Simulation summary

Ti4W4C5 (R3m), O substituting for C (site 2 of 3), 1 in 10 by r²SCAN+D3(BJ) → substitutional energy -2.03 eV
ordered SnS₁.₂₅Se₀.₂₅Te₀.₅ (Pm, monoclinic), Cl_{S} (site 5 of 5), site fraction 1/10 by r²SCAN+D3(BJ) → substitutional energy -0.44 eV
Mo₂S₈TaV (Pmm2, orthorhombic), Nb_{Mo} (site 2 of 2), site fraction 1/4 by DFT (r2SCAN) (remark: doubtful: it includes the strain energy of another functional's geometry) → substitutional energy -0.58 eV
NbPt₂ (Immm, orthorhombic), Pb_{Pt}, site fraction 1/18 by PET-OMat-S (machine-learned potential) → substitutional energy 2.21 eV
GaRu₄Sc₅ (P4/mmm, tetragonal), Zn_{Ga}, site fraction 1/4 by r²SCAN+SOC (remark: doubtful: it includes the strain energy of another functional's geometry) → substitutional energy 0.48 eV
CuGe₂Ni₅ (Pbam, orthorhombic), Si_{Ge}, site fraction 1/8 by hybrid DFT (HSE06) → substitutional energy -0.54 eV
ordered SrGa₁.₅Al₀.₅ (P-6m2, hexagonal), Si_{Ga} (site 2 of 3), site fraction 1/12 by BEEF-vdW (remark: doubtful: it includes the strain energy of another functional's geometry) → substitutional energy -0.13 eV
In₂RhS₄ (Imma, orthorhombic), P_{S} (next to 3 In and 1 Rh), site fraction 1/16 by hybrid DFT (HSE06) → substitutional energy 0.74 eV
Bi₃CuLa₅ (P6₃/mcm, hexagonal), Ag_{Cu}, site fraction 1/4 by GAM (remark: doubtful: it includes the strain energy of another functional's geometry) → substitutional energy -0.08 eV
AsNiZn (F-43m, cubic), Al_{Zn}, site fraction 1/8 by hybrid DFT (HSE06) → substitutional energy -0.92 eV
Al₅As₃BN₃ (P3m1, trigonal), P_{N} (site 1 of 3), site fraction 1/12 by mBEEF (remark: doubtful: it includes the strain energy of another functional's geometry) → substitutional energy 1.08 eV
delta-Cr, Na_{Cr} (12-fold site), site fraction 1/32 by r²SCAN+SOC (remark: doubtful: it includes the strain energy of another functional's geometry) → substitutional energy 5.33 eV
BaO₆Sc₂Zr (Pmn2₁, orthorhombic), Y_{Ba}, site fraction 1/4 by MACE-MPA-0 (machine-learned potential) → substitutional energy -1.32 eV
S₂SeSn₆Te₃ (C2/m, monoclinic), Br_{Te} (site 2 of 2), site fraction 1/9 by PET-MAD-S 1.6 (machine-learned potential) (remark: doubtful: the cells may differ in a second way, such as a distortion that only some of them made, so their differences needn't come from the stated change) → substitutional energy -0.79 eV
CuSc₆Te₂ (P-62m, hexagonal), S_{Te}, site fraction 1/6 by PET-OMat-S (machine-learned potential) → substitutional energy -0.33 eV
A15 SnTa₃, Ru_{Sn}, site fraction 1/8 by hybrid DFT (HSE06) → substitutional energy -0.27 eV
beta-WB (Cmcm), C substituting for B, 1 in 14 by hybrid DFT (HSE06) → substitutional energy 3.04 eV
BaSrAg2P2 (P-3m1), S substituting for P, 1 in 8 by hybrid DFT (HSE06) (remark: doubtful: it includes the strain energy of another functional's geometry) → substitutional energy -0.14 eV
PPt₅Ti (P4/mmm, tetragonal), S_{P}, site fraction 1/4 by DFT (PBEsol) → substitutional energy 1.92 eV
O₂Pb (Pnma, orthorhombic), Mn_{Pb}, site fraction 1/8 by DFT (PBEsol) → substitutional energy -1.83 eV
Mn3Fe2Ge3 (P63/mcm), Os substituting for Fe, 1 in 8 by MS-B86bl (remark: doubtful: it includes the strain energy of another functional's geometry) → substitutional energy 0.66 eV
chalcostibite CuSbS2 (Pnma), Ga substituting for Sb, 1 in 8 by DFT (PBEsol) → substitutional energy -0.38 eV
AsS₂Sc₄ (P2₁/m, monoclinic), Si_{As}, site fraction 1/4 by DFT-LDA (remark: doubtful: it includes the strain energy of another functional's geometry) → substitutional energy 1.28 eV
Nb2C (P-3m1), Ge substituting for C, 1 in 9 by BEEF-vdW → substitutional energy 3.98 eV
MoSSe (P3m1, trigonal), I_{Se} (site 3 of 3), site fraction 1/12 by MS0 (remark: doubtful: it includes the strain energy of another functional's geometry) → substitutional energy 1.94 eV
RuSe₄W₂ (P-1, triclinic), Br_{Se} (site 3 of 4), site fraction 1/16 by optB88-vdW (remark: doubtful: it includes the strain energy of another functional's geometry) → substitutional energy 0.30 eV
TeTi (Pnma, orthorhombic), Cl_{Te}, site fraction 1/16 by DFT (PBEsol) → substitutional energy 0.09 eV
BS₃Te₄Y₈ (R-3m, rhombohedral), C_{S}, site fraction 1/6 by DFT-LDA (remark: doubtful: it includes the strain energy of another functional's geometry) → substitutional energy 3.84 eV
NbW3S3Se5 (Pm), As substituting for S (site 2 of 3), 1 in 6 by rVV10 → substitutional energy 1.99 eV
CaTl2O4 (Cmcm), Ge substituting for Tl, 1 in 12 by SevenNet-l3i5 (machine-learned potential) → substitutional energy -2.52 eV
rutile O₂V, Ti_{V}, site fraction 1/8 by r²SCAN+rVV10 → substitutional energy -1.89 eV
Bi₂O₂Te (I4/mmm, tetragonal), Gd_{Bi}, site fraction 1/10 by MACE-MPA-0 (machine-learned potential) → substitutional energy -4.94 eV